HgMgSe2 (space group Pmc21), +3.6% biaxial strain in the (001) plane, other dimensions held by HSE06 hybrid DFT => mean nearest-neighbor separation 2.658 angstrom, minimum distance from Hg to its nearest neighbors 2.717 angstrom, maximum first-shell bond length around mercury 2.736 angstrom
ZrTiSe4Br4 (space group C2), on the lattice of ZrTiS4Br4 by r2SCAN+D3(BJ) => mean nearest-neighbor separation 2.495 angstrom, d_avg (Se site to first-shell neighbours) 2.300 angstrom
TiOs2Sn (space group Fm-3m), on the lattice of TiOs2Ge by r2SCAN meta-GGA => mean nearest-neighbor separation 2.635 angstrom, ⟨dNN⟩ (Sn site, 8-fold coordination) 2.635 angstrom
rubidium potassium sodium bromide (RbK2NaBr4) (space group P2/m), +3% biaxial strain in (001), no Poisson relaxation by r2SCAN meta-GGA => mean nearest-neighbor separation 3.281 angstrom, minimum distance from Br to its nearest neighbors 3.206 angstrom, maximum first-shell bond length around bromine 3.477 angstrom
intermetallic Al2In (space group Pmmn), at the lattice parameters of Mg2In by DFT (PBEsol) => mean nearest-neighbor separation 2.948 angstrom, d_avg (Al site to first-shell neighbours) 3.199 angstrom
Al2NP (space group R3m), -3.6% biaxial strain in (0001), no Poisson relaxation by r2SCAN+D3(BJ) => mean nearest-neighbor separation 1.982 angstrom, minimum distance from P to its nearest neighbors 2.202 angstrom, maximum first-shell bond length around phosphorus 2.292 angstrom
ScMnAsO (space group P4/nmm), +1% biaxial strain in the (001) plane, other dimensions held by r2SCAN meta-GGA => mean nearest-neighbor separation 2.313 angstrom, minimum distance from As to its nearest neighbors 2.500 angstrom, maximum first-shell bond length around arsenic 2.500 angstrom
magnesium mercury sulfide (Mg3HgS4) (space group P-43m), uniaxially strained by -2.25% along [001], zero transverse strain by r2SCAN meta-GGA => mean nearest-neighbor separation 2.444 angstrom, minimum distance from Mg to its nearest neighbors 2.429 angstrom, maximum first-shell bond length around magnesium 2.429 angstrom
calcium osmium oxide (Ca2OsO6) (space group P-3), at the lattice parameters of Sr2OsO6 by r2SCAN meta-GGA => mean nearest-neighbor separation 1.968 angstrom, ⟨dNN⟩ (Ca site, 12-fold coordination) 2.801 angstrom
intermetallic BaPdCuGa (space group R3m), +3% biaxial strain in (0001), no Poisson relaxation by r2SCAN meta-GGA => mean nearest-neighbor separation 2.742 angstrom, minimum distance from Pd to its nearest neighbors 2.620 angstrom, maximum first-shell bond length around palladium 2.687 angstrom
yttrium scandium gallium nitride (Y3Sc2Ga2N7) (space group R-3m), at the lattice parameters of Y3Sc2Al2N7 by r2SCAN meta-GGA => mean nearest-neighbor separation 2.265 angstrom, ⟨dNN⟩ (Ga site, 6-fold coordination) 2.198 angstrom
intermetallic FeCo4Al3 (space group P4/mmm), at the lattice parameters of FeCo4Ga3 by DFT (PBEsol) => mean nearest-neighbor separation 2.444 angstrom, d_avg (Al site to first-shell neighbours) 2.588 angstrom
BaSr3Al8 (space group P3m1), on the lattice of BaCa3Al8 by r2SCAN meta-GGA => mean nearest-neighbor separation 3.010 angstrom, ⟨dNN⟩ (Sr site, 16-fold coordination) 3.404 angstrom
BaSrScNbO6 (space group Cm), +1% biaxial strain in (001), no Poisson relaxation by r2SCAN meta-GGA => mean nearest-neighbor separation 2.153 angstrom, minimum distance from Sr to its nearest neighbors 2.661 angstrom, maximum first-shell bond length around strontium 3.140 angstrom
barium strontium copper arsenide (BaSrCuAs2) (space group Cmc2_1), +1.5% [001]/[010] shear strain by DFT (PBEsol) => mean nearest-neighbor separation 2.731 angstrom, minimum distance from Ba to its nearest neighbors 3.120 angstrom, maximum first-shell bond length around barium 3.896 angstrom
Mg2CdZn3Te6 (space group P3m1), +2.4% biaxial strain in the (0001) plane, other dimensions held by r2SCAN meta-GGA => mean nearest-neighbor separation 2.739 angstrom, minimum distance from Mg to its nearest neighbors 2.803 angstrom, maximum first-shell bond length around magnesium 2.822 angstrom